DFT results

According to phonons at Γ and the response to a field (r²SCAN+rVV10), trigonal ordered MoSe0.5S1.5 (P3m1, trigonal) has a static permittivity, as AMSET was given it of 12.3 and a polar phonon's effective energy of 39 meV.
At the phonons at Γ and the response to a field (r²SCAN) level, orthorhombic SrCu2GeSe4 (Ama2, orthorhombic) shows a static permittivity, as AMSET was given it of 12.2 and a polar phonon's effective energy of 20 meV.
According to phonons at Γ and the response to a field (r²SCAN), tetragonal Ag2CdSiTe4 (I-42m, tetragonal) (temperature: 900, bands: hse06, carriers: holes, doping: 19) has a static permittivity, as AMSET was given it of 11.9 and a polar phonon's effective energy of 17 meV.
According to phonons at Γ and the response to a field (r²SCAN+rVV10), SiS2 (P21/c) has a static permittivity, as AMSET was given it of 5.7 and a polar phonon's effective energy of 58 meV.
At the phonons at Γ and the response to a field (r²SCAN) level, orthorhombic Sc2SeS2 (Immm, orthorhombic) shows a static permittivity, as AMSET was given it of 18.4 and a polar phonon's effective energy of 43 meV.
At the phonons at Γ and the response to a field (r²SCAN) level, orthorhombic perovskite lanthanum indate shows a static permittivity, as AMSET was given it of 24.5 and a polar phonon's effective energy of 57 meV.
According to phonons at Γ and the response to a field (r²SCAN+rVV10), monoclinic AsSe2 (P2_1, monoclinic) (temperature: 600, bands: hse06, carriers: holes, doping: 19) has a static permittivity, as AMSET was given it of 14.2 and a polar phonon's effective energy of 16 meV.
At the phonons at Γ and the response to a field (r²SCAN+rVV10) level, monoclinic AgBi2Se3Cl (C2/m, monoclinic) (temperature: 900, bands: hse06, carriers: electrons, doping: 19) shows a static permittivity, as AMSET was given it of 46.0 and a polar phonon's effective energy of 18 meV.